{"formula": "KLiNb₂O₆", "sg": "R3m", "xc": "MACE-MPA-0 (machine-learned potential)", "remark": "without LO-TO splitting", "highest zone-center phonon [cm⁻¹]": 866}
{"formula": "Sc₂AuAl₃", "sg": "Pmm2", "xc": "HSE06", "remark": "doubtful: it includes the strain energy of another functional's geometry", "formation energy [eV per atom]": -0.65}
{"formula": "ordered BeS₀.₂Te₀.₈", "sg": "Imm2", "xc": "SCAN+rVV10", "hole mass (harmonic mean over directions) [m_e]": 0.342}
{"formula": "ordered VS₁.₅Se₀.₅", "sg": "Pm", "xc": "r²SCAN+rVV10", "volume [Å³ per atom]": 18.3}